We ran r²SCAN+rVV10 on Nb5Mo [No. 12] and found that its density is 8.90 g/cm3, its signed distance to the hull of all other phases (positive above) is 8 meV/atom, its cohesive energy is 6.69 eV/atom and its total density of states (TDOS) at E_F is 1.13 per eV per atom.
We ran DFT (r2SCAN) on Mg7Pt2Au2 [No. 139] and found that its density is 8.20 g/cm3, its signed distance to the hull of all other phases (positive above) is 64 meV/atom, its cohesive energy is 3.34 eV/atom and its total density of states (TDOS) at E_F is 0.28 per eV per atom.
We ran DFT (r2SCAN) on V3MoO6 [No. 146] and found that its density is 5.57 g/cm3, its signed distance to the hull of all other phases (positive above) is 35 meV/atom and its cohesive energy is 6.10 eV/atom.
We ran DFT (r2SCAN) on Au7CdAl2 [P21] and found that its density is 14.37 g/cm3, its signed distance to the hull of all other phases (positive above) is 46 meV/atom, its cohesive energy is 3.43 eV/atom and its total density of states (TDOS) at E_F is 0.23 per eV per atom.
We ran DFT (r2SCAN) on TaNb [No. 65] and found that its density is 12.61 g/cm3, its signed distance to the hull of all other phases (positive above) is 9 meV/atom, its cohesive energy is 7.15 eV/atom and its total density of states (TDOS) at E_F is 1.34 per eV per atom.
We ran DFT (r2SCAN) on YBiGeO5 [Pbca] and found that its density is 6.62 g/cm3, its signed distance to the hull of all other phases (positive above) is -29 meV/atom and its cohesive energy is 5.46 eV/atom.
We ran DFT (r2SCAN) on LiPd [P-6m2] and found that its density is 6.86 g/cm3, its signed distance to the hull of all other phases (positive above) is -47 meV/atom, its cohesive energy is 3.25 eV/atom and its total density of states (TDOS) at E_F is 0.27 per eV per atom.
When TcMn2C [No. 62] is calculated with DFT (r2SCAN), the density is 8.18 g/cm3, the signed distance to the hull of all other phases (positive above) is 86 meV/atom, the cohesive energy is 5.08 eV/atom and the total density of states (TDOS) at E_F is 0.44 per eV per atom.
When Zn3BeSe4 [P-43m] is calculated with DFT (r2SCAN), the density is 5.09 g/cm3, the signed distance to the hull of all other phases (positive above) is 17 meV/atom and the cohesive energy is 3.15 eV/atom.
When MgCd2Se3 [No. 36] is calculated with r²SCAN+rVV10, the density is 4.88 g/cm3, the signed distance to the hull of all other phases (positive above) is 8 meV/atom and the cohesive energy is 3.06 eV/atom.
We ran DFT (r2SCAN) on Cd2Zn2TeSe3 [No. 5] and found that its density is 5.53 g/cm3, its signed distance to the hull of all other phases (positive above) is 27 meV/atom and its cohesive energy is 2.60 eV/atom.
When Cd2SeS [No. 122] is calculated with DFT (r2SCAN), the density is 5.16 g/cm3, the signed distance to the hull of all other phases (positive above) is 4 meV/atom and the cohesive energy is 2.68 eV/atom.
When Zn26GeS27 [F-43m] is calculated with r²SCANh, the density is 4.09 g/cm3 and the signed distance to the hull of all other phases (positive above) is 30 meV/atom.
When La3In4Ge [No. 140] is calculated with DFT (r2SCAN), the density is 6.87 g/cm3, the signed distance to the hull of all other phases (positive above) is 10 meV/atom, the cohesive energy is 3.89 eV/atom and the total density of states (TDOS) at E_F is 0.72 per eV per atom.
In experiments on Mg2SiO4 (olivine, Pnma), the density is 3.22 g/cm³. We ran DFT (r2SCAN) on Mg2SiO4 [R-3] (no spin) and found that its density is 2.68 g/cm3 and its cohesive energy is 5.81 eV/atom.
We ran r²SCAN+rVV10 on Er3O2F5 [No. 62] and found that its density is 8.52 g/cm3 and its signed distance to the hull of all other phases (positive above) is -14 meV/atom.
We ran DFT (r2SCAN) on NbMo3 [No. 225] and found that its density is 9.80 g/cm3, its signed distance to the hull of all other phases (positive above) is -1 meV/atom, its cohesive energy is 5.92 eV/atom and its total density of states (TDOS) at E_F is 0.53 per eV per atom.
When Lu7Bi8HfO32 [I4] is calculated with DFT (r2SCAN), the density is 9.90 g/cm3, the signed distance to the hull of all other phases (positive above) is 14 meV/atom, the cohesive energy is 5.24 eV/atom and the total density of states (TDOS) at E_F is 0.06 per eV per atom.
Experimentally, Na2Ti3O7 (P21/m) has a density of 3.507 g/cm³. We ran DFT-PBEsol on Na2Ti3O7 [P21/m] and found that its density is 3.47 g/cm3 and its signed distance to the hull of all other phases (positive above) is 7 meV/atom.
When Th3RuTe2 [No. 123] is calculated with r²SCAN+rVV10, the density is 10.99 g/cm3, the signed distance to the hull of all other phases (positive above) is 263 meV/atom, the cohesive energy is 5.95 eV/atom and the total density of states (TDOS) at E_F is 0.90 per eV per atom.
We ran DFT (r2SCAN) on ErNiSb [No. 194] and found that its density is 9.44 g/cm3, its signed distance to the hull of all other phases (positive above) is 128 meV/atom and its total density of states (TDOS) at E_F is 0.37 per eV per atom.
When RuBe2 [No. 194] is calculated with DFT (r2SCAN), the density is 6.97 g/cm3, the signed distance to the hull of all other phases (positive above) is 91 meV/atom, the cohesive energy is 4.97 eV/atom and the total density of states (TDOS) at E_F is 0.61 per eV per atom.
When Sc7Ni3 [No. 186] is calculated with DFT (r2SCAN), the density is 4.09 g/cm3, the signed distance to the hull of all other phases (positive above) is 44 meV/atom, the cohesive energy is 4.46 eV/atom and the total density of states (TDOS) at E_F is 1.30 per eV per atom.
When Er2TeS2 [No. 71] is calculated with r²SCAN+rVV10, the density is 6.07 g/cm3 and the signed distance to the hull of all other phases (positive above) is 6 meV/atom.